crystal, system, method, remark, ΔBE(Ga 2p) relative to the Ga mean in the defect-free film [eV]
amorphous In-Ga oxide (In:Ga = 1:5), "Ga atom (with a share of the trapped electrons; neighbours O at 1.92, 1.92 and 1.97 Å; nearest metal Ga at 2.50 Å; 1.87 Å from the defect) at an O vacancy (charge 0; the missing O was bonded to 4 Ga; nearest metals Ga at 1.9 Å, Ga at 1.9 Å, Ga at 2.4 Å, Ga at 2.8 Å and Ga at 3.1 Å)", LAK ΔSCF on r²SCAN geometries, not checked against measurements; a learned potential made the glass; includes a lasting rearrangement of the glass, -0.61
amorphous In-Ga-Zn-O (In:Ga:Zn = 1:4:1), "Ga atom (neighbours O at 1.88, 1.91, 1.92, 1.92 and 1.98 Å; nearest metal Ga at 2.90 Å), defect-free, melt-quenched sample 4", LAK ΔSCF on r²SCAN geometries, not checked against measurements; a learned potential made the glass, 0.18